Calculated properties

tetragonal SrAl2S4 (strontium thioaluminate) (I422, tetragonal), +1.6% biaxial strain in the (110) plane, other dimensions held by HSE -> calculated smallest direct gap 4.917 eV, strain energy per atom 3.958 meV/atom, mean in-plane stress (negative in compression) 1.616 GPa
monoclinic SiGeO4 (Cc, monoclinic), -0.8% biaxial strain in the (001) plane by GGA-PBEsol -> calculated smallest direct gap 4.652 eV
monoclinic BiSbO4 (bismuth antimonate) (Cm, monoclinic) by DD-PBE0 -> calculated smallest direct gap 4.975 eV
orthorhombic TiSiO4 (titanium orthosilicate) (Pmc21, orthorhombic) by HSE -> calculated smallest direct gap 3.968 eV
rhombohedral BaLa2SnO6 (R3, rhombohedral), +1.5% uniaxial strain along [0001] by HSE -> calculated smallest direct gap 5.001 eV
triclinic BaCu2GeS3Se (P1, triclinic), +2% biaxial strain in the (100) plane by vdW-DF-cx -> calculated smallest direct gap 1.102 eV
trigonal SrPbTeO6 (P312, trigonal), +1.5% shear strain between [0001] and [11-20] by r2SCAN0 -> calculated smallest direct gap 4.473 eV
tetragonal MgScNO (P4/mmm, tetragonal), -2.4% uniaxial strain along [001] by HSE -> calculated smallest direct gap 1.997 eV